Relaxed structures from a DFT study of HNMe2 adsorbed on α-cristobalite SiO2(101) with 4.9 Cl per nm²

They can include metastable forms and reference structures, such as a clean host or a free molecule. Learned potentials proposed many of the starting structures, and made any amorphous part.

A slab (C2Cl8H15NO56Si32), relaxed in r2SCAN+rVV10 with the first 40 atoms held:
114
Lattice="12.8567 0 0 -2.0524 12.6918 0 0 0 30" pbc="T T F"
H 7.08 2.814 5
H 3.353 5.987 5
H -0.375 9.16 5
H 8.755 12.333 5
H 1.73 0.184 5.474
H 10.859 3.357 5.474
H 7.132 6.53 5.474
H 3.405 9.703 5.474
O 5.86 1.102 6.332
O 2.133 4.275 6.332
O 11.262 7.448 6.332
O 7.535 10.621 6.332
Si 6.589 2.542 6.355
Si 2.862 5.715 6.355
Si -0.866 8.888 6.355
Si 8.264 12.061 6.355
Si 2.254 0.294 6.843
O 9.267 0.518 6.773
Si 11.383 3.467 6.843
O 5.539 3.691 6.773
Si 7.656 6.64 6.843
O 1.812 6.864 6.773
Si 3.929 9.813 6.843
O 10.941 10.037 6.773
O 0 2.816 6.898
O 9.129 5.989 6.898
O 5.402 9.162 6.898
O 1.675 12.335 6.898
Si 5.232 0.017 7.345
O 2.383 1.84 7.29
Si 1.505 3.19 7.345
O 11.512 5.013 7.29
Si 10.634 6.363 7.345
O 7.785 8.186 7.29
Si 6.907 9.536 7.345
O 4.058 11.358 7.29
O 7.806 2.577 7.414
O 4.078 5.75 7.414
O 0.351 8.923 7.414
O 9.48 12.096 7.414
Si 9.103 1.719 7.845
Si 5.377 4.891 7.846
Si 1.648 8.065 7.841
Si 10.778 11.237 7.841
O 10.409 2.671 7.865
O 6.678 5.849 7.865
O 2.952 9.02 7.866
O -0.775 12.193 7.866
O 5.267 0.641 8.836
O 1.536 3.811 8.838
O 10.669 7.009 8.829
O 6.937 10.161 8.835
O 8.9 1.13 9.332
O 5.19 4.285 9.329
O 1.447 7.455 9.319
O 10.574 10.629 9.319
Si 4.771 0.376 10.346
O 9.464 5.244 10.291
Si 10.166 6.699 10.332
Si 6.441 9.887 10.344
O 0.327 2.096 10.39
Si 1.042 3.541 10.35
O 5.709 8.45 10.381
O 1.99 11.629 10.387
O 11.041 0.616 10.79
Si 9.563 1.271 10.801
O 3.725 1.526 10.776
O 7.326 3.797 10.82
Si 5.849 4.439 10.8
O -0.006 4.685 10.789
O 3.582 6.947 10.793
Si 2.108 7.608 10.784
O 9.108 7.826 10.807
O -0.138 10.123 10.78
Si -1.618 10.771 10.784
O 5.391 11.032 10.778
O 9.704 2.816 11.247
O 5.981 5.994 11.212
O 2.26 9.162 11.194
O -1.481 12.322 11.21
Si 12.525 0.958 11.321
Si 8.82 4.161 11.309
Si 5.065 7.31 11.319
Si 1.344 10.48 11.312
O 6.021 0.44 11.366
O 2.292 3.613 11.37
O 11.409 6.76 11.363
O 7.697 9.944 11.356
O 8.63 0.465 11.836
Si 3.572 2.746 11.825
O 4.887 3.671 11.84
Si -0.16 5.912 11.832
O 1.154 6.844 11.83
Si 8.969 9.071 11.832
O 10.299 9.981 11.822
Si 5.245 12.257 11.822
Cl 12.451 1.574 13.247
Cl 8.872 4.982 13.15
Cl 4.989 7.929 13.243
Cl 1.262 11.086 13.24
Cl 3.294 2.044 13.698
Cl -0.399 5.242 13.719
Cl 8.684 8.46 13.731
Cl 4.947 11.561 13.695
H 6.468 1.707 14.068
N 7.102 2.473 14.266
H 8.755 1.191 14.425
H 5.535 3.853 14.464
C 8.25 1.964 15.003
C 6.383 3.479 15.037
H 8.957 2.782 15.161
H 7.051 4.319 15.237
H 7.992 1.55 15.991
H 6.016 3.108 16.007

A slab (C2Cl8H15NO56Si32), relaxed in r2SCAN+rVV10 with the first 40 atoms held:
114
Lattice="12.8567 0 0 -2.0524 12.6918 0 0 0 30" pbc="T T F"
H 7.08 2.814 5
H 3.353 5.987 5
H -0.375 9.16 5
H 8.755 12.333 5
H 1.73 0.184 5.474
H 10.859 3.357 5.474
H 7.132 6.53 5.474
H 3.405 9.703 5.474
O 5.86 1.102 6.332
O 2.133 4.275 6.332
O 11.262 7.448 6.332
O 7.535 10.621 6.332
Si 6.589 2.542 6.355
Si 2.862 5.715 6.355
Si -0.866 8.888 6.355
Si 8.264 12.061 6.355
Si 2.254 0.294 6.843
O 9.267 0.518 6.773
Si 11.383 3.467 6.843
O 5.539 3.691 6.773
Si 7.656 6.64 6.843
O 1.812 6.864 6.773
Si 3.929 9.813 6.843
O 10.941 10.037 6.773
O 0 2.816 6.898
O 9.129 5.989 6.898
O 5.402 9.162 6.898
O 1.675 12.335 6.898
Si 5.232 0.017 7.345
O 2.383 1.84 7.29
Si 1.505 3.19 7.345
O 11.512 5.013 7.29
Si 10.634 6.363 7.345
O 7.785 8.186 7.29
Si 6.907 9.536 7.345
O 4.058 11.358 7.29
O 7.806 2.577 7.414
O 4.078 5.75 7.414
O 0.351 8.923 7.414
O 9.48 12.096 7.414
Si 9.103 1.718 7.842
Si 5.375 4.892 7.844
Si 1.649 8.064 7.843
Si 10.778 11.238 7.841
O 10.407 2.674 7.866
O 6.68 5.846 7.865
O 2.952 9.02 7.866
O -0.775 12.192 7.865
O 5.268 0.633 8.836
O 1.543 3.813 8.837
O 10.659 6.989 8.835
O 6.946 10.188 8.827
O 8.902 1.115 9.323
O 5.171 4.302 9.33
O 1.459 7.453 9.324
O 10.576 10.633 9.321
O 5.712 8.468 10.313
Si 6.437 9.914 10.332
Si 4.762 0.411 10.35
O 0.299 2.139 10.4
Si 1.044 3.569 10.353
O 9.441 5.301 10.413
Si 10.169 6.74 10.351
O 1.958 11.676 10.433
O 3.742 1.597 10.732
O 11.041 0.62 10.794
Si 9.565 1.274 10.789
O 7.306 3.801 10.799
Si 5.83 4.457 10.798
O 0.007 4.738 10.761
O 3.588 6.973 10.832
Si 2.111 7.63 10.793
O 9.126 7.894 10.778
O -0.148 10.136 10.798
Si -1.62 10.801 10.786
O 5.387 11.052 10.786
O 9.703 2.829 11.2
O 5.98 6.015 11.21
O 2.261 9.191 11.171
O -1.465 12.358 11.184
Si 12.524 0.981 11.323
Si 8.79 4.149 11.33
Si 5.089 7.352 11.291
Si 1.333 10.498 11.332
O 6.019 0.468 11.362
O 2.28 3.633 11.387
O 11.426 6.82 11.359
O 7.674 9.96 11.368
O 8.618 0.501 11.836
Si 3.564 2.768 11.843
Si -0.158 5.944 11.825
Si 8.967 9.112 11.83
O 10.277 10.049 11.837
Si 5.237 12.283 11.829
O 4.882 3.701 11.856
O 1.16 6.875 11.851
Cl 5.09 8.071 13.185
Cl 12.45 1.569 13.255
Cl 8.702 4.742 13.262
Cl 1.255 11.024 13.281
H 3.873 5.702 13.459
Cl 3.309 1.919 13.647
Cl -0.469 5.233 13.683
Cl 8.713 8.424 13.708
Cl 4.95 11.624 13.712
N 3.575 5.227 14.302
H 5.372 4.151 14.39
H 1.994 6.589 14.484
C 4.755 4.784 15.027
C 2.783 6.154 15.096
H 5.374 5.618 15.399
H 3.38 6.973 15.53
H 4.443 4.19 15.889
H 2.312 5.612 15.919

A slab (C2Cl8H15NO56Si32), relaxed in r2SCAN+rVV10 with the first 40 atoms held:
114
Lattice="12.8567 0 0 -2.0524 12.6918 0 0 0 30" pbc="T T F"
H 7.08 2.814 5
H 3.353 5.987 5
H -0.375 9.16 5
H 8.755 12.333 5
H 1.73 0.184 5.474
H 10.859 3.357 5.474
H 7.132 6.53 5.474
H 3.405 9.703 5.474
O 5.86 1.102 6.332
O 2.133 4.275 6.332
O 11.262 7.448 6.332
O 7.535 10.621 6.332
Si 6.589 2.542 6.355
Si 2.862 5.715 6.355
Si -0.866 8.888 6.355
Si 8.264 12.061 6.355
Si 2.254 0.294 6.843
O 9.267 0.518 6.773
Si 11.383 3.467 6.843
O 5.539 3.691 6.773
Si 7.656 6.64 6.843
O 1.812 6.864 6.773
Si 3.929 9.813 6.843
O 10.941 10.037 6.773
O 0 2.816 6.898
O 9.129 5.989 6.898
O 5.402 9.162 6.898
O 1.675 12.335 6.898
Si 5.232 0.017 7.345
O 2.383 1.84 7.29
Si 1.505 3.19 7.345
O 11.512 5.013 7.29
Si 10.634 6.363 7.345
O 7.785 8.186 7.29
Si 6.907 9.536 7.345
O 4.058 11.358 7.29
O 7.806 2.577 7.414
O 4.078 5.75 7.414
O 0.351 8.923 7.414
O 9.48 12.096 7.414
Si 9.104 1.717 7.844
Si 5.375 4.891 7.842
Si 1.649 8.064 7.841
Si 10.779 11.239 7.845
O 10.406 2.675 7.866
O 6.679 5.847 7.866
O 2.953 9.02 7.866
O -0.773 12.191 7.864
O 5.264 0.637 8.839
O 1.536 3.837 8.829
O 10.67 6.987 8.834
O 6.937 10.161 8.838
O 8.915 1.105 9.324
O 5.173 4.283 9.32
O 1.446 7.457 9.319
O 10.58 10.65 9.333
O 0.324 2.081 10.3
Si 1.032 3.533 10.333
Si 10.165 6.71 10.339
Si 6.438 9.892 10.347
Si 4.772 0.372 10.352
O 9.433 5.273 10.37
O 5.705 8.455 10.379
O 1.999 11.621 10.397
O 11.048 0.609 10.823
Si 9.574 1.262 10.793
O 3.725 1.519 10.787
O 7.305 3.774 10.795
Si 5.832 4.436 10.787
O -0.021 4.665 10.805
O 3.583 6.948 10.792
Si 2.106 7.603 10.786
O 9.109 7.854 10.761
O -0.143 10.139 10.803
Si -1.62 10.796 10.805
O 5.399 11.044 10.791
O 9.709 2.819 11.195
O 5.984 5.992 11.195
O 2.248 9.155 11.207
O -1.476 12.345 11.235
Si 12.542 0.991 11.309
Si 8.792 4.134 11.311
Si 5.067 7.309 11.313
Si 1.343 10.482 11.327
O 6.023 0.445 11.37
O 2.277 3.592 11.362
O 11.412 6.771 11.362
O 7.687 9.945 11.37
O 8.622 0.496 11.841
Si 3.564 2.742 11.832
O 4.877 3.676 11.834
Si -0.166 5.906 11.834
O 1.158 6.823 11.825
Si 8.969 9.072 11.813
O 10.292 9.984 11.825
Si 5.248 12.269 11.836
Cl 12.524 1.811 13.152
Cl 8.728 4.751 13.236
Cl 5.002 7.927 13.238
Cl 1.278 11.09 13.255
Cl 3.306 2.066 13.713
Cl -0.443 5.291 13.733
Cl 8.707 8.358 13.686
H 8.248 11.47 13.659
Cl 4.977 11.593 13.717
H 10.338 10.576 14.348
N 10.163 11.56 14.51
C 8.731 11.79 14.584
H 10.597 0.169 14.697
H 8.236 11.274 15.424
H -0.95 11.728 15.65
C 10.848 11.981 15.719
H -0.035 0.375 15.818
H 10.44 11.532 16.64

A slab (C2Cl8H15NO56Si32), relaxed in r2SCAN+rVV10 with the first 40 atoms held:
114
Lattice="12.8567 0 0 -2.0524 12.6918 0 0 0 30" pbc="T T F"
H 7.08 2.814 5
H 3.353 5.987 5
H -0.375 9.16 5
H 8.755 12.333 5
H 1.73 0.184 5.474
H 10.859 3.357 5.474
H 7.132 6.53 5.474
H 3.405 9.703 5.474
O 5.86 1.102 6.332
O 2.133 4.275 6.332
O 11.262 7.448 6.332
O 7.535 10.621 6.332
Si 6.589 2.542 6.355
Si 2.862 5.715 6.355
Si -0.866 8.888 6.355
Si 8.264 12.061 6.355
Si 2.254 0.294 6.843
O 9.267 0.518 6.773
Si 11.383 3.467 6.843
O 5.539 3.691 6.773
Si 7.656 6.64 6.843
O 1.812 6.864 6.773
Si 3.929 9.813 6.843
O 10.941 10.037 6.773
O 0 2.816 6.898
O 9.129 5.989 6.898
O 5.402 9.162 6.898
O 1.675 12.335 6.898
Si 5.232 0.017 7.345
O 2.383 1.84 7.29
Si 1.505 3.19 7.345
O 11.512 5.013 7.29
Si 10.634 6.363 7.345
O 7.785 8.186 7.29
Si 6.907 9.536 7.345
O 4.058 11.358 7.29
O 7.806 2.577 7.414
O 4.078 5.75 7.414
O 0.351 8.923 7.414
O 9.48 12.096 7.414
Si 9.104 1.717 7.843
Si 5.376 4.892 7.841
Si 1.649 8.064 7.842
Si 10.778 11.238 7.844
O 10.407 2.674 7.866
O 6.68 5.846 7.865
O 2.952 9.02 7.865
O -0.774 12.192 7.865
O 5.258 0.642 8.835
O 1.544 3.842 8.827
O 10.67 6.98 8.835
O 6.945 10.159 8.837
O 8.915 1.106 9.325
O 5.174 4.287 9.321
O 1.447 7.462 9.323
O 10.573 10.647 9.33
O 0.308 2.122 10.313
Si 1.034 3.567 10.332
Si 10.164 6.756 10.35
Si 4.766 0.394 10.351
O 9.413 5.329 10.432
O 5.7 8.485 10.4
Si 6.446 9.915 10.353
O 1.986 11.647 10.413
O 9.143 7.941 10.733
O 11.043 0.627 10.835
Si 9.566 1.284 10.793
O 3.724 1.549 10.776
O 7.306 3.79 10.799
Si 5.834 4.455 10.786
O -0.015 4.707 10.786
O 3.586 6.966 10.794
Si 2.11 7.62 10.789
O -0.149 10.146 10.797
Si -1.624 10.803 10.797
O 5.409 11.084 10.762
O 9.716 2.845 11.171
O 5.989 6.012 11.184
O 2.248 9.176 11.2
O -1.474 12.361 11.209
Si 12.543 1.006 11.292
Si 8.787 4.152 11.332
Si 5.069 7.327 11.322
Si 1.335 10.495 11.33
O 6.023 0.474 11.36
O 2.271 3.614 11.369
O 11.421 6.814 11.362
O 7.683 9.978 11.386
Si 3.564 2.766 11.83
O 4.874 3.703 11.837
Si -0.165 5.937 11.829
O 1.163 6.848 11.836
Si 8.966 9.113 11.842
Si 5.244 12.29 11.825
O 8.614 0.53 11.852
O 10.285 10.045 11.855
Cl 12.548 1.725 13.185
Cl 8.711 4.68 13.281
Cl 4.995 7.915 13.254
Cl 1.245 11.088 13.262
H 9.28 12.044 13.46
Cl 8.711 8.267 13.648
Cl 3.312 2.076 13.707
Cl -0.452 5.277 13.712
Cl 4.933 11.582 13.685
N 8.988 11.573 14.308
H 10.789 10.502 14.388
H 9.458 0.242 14.493
C 10.175 11.136 15.027
C 8.199 12.503 15.102
H 10.793 11.973 15.392
H 10.85 0.632 15.53
H 9.87 10.545 15.894
H 7.734 11.964 15.931
